Crystal  Space group  Theory  Energy relative to the Cm ordering with 50% unlike pairs [meV/atom]
monoclinic SnAg2MgTe3Se  No. 8  PET-OMat-S (machine-learned potential)  0.137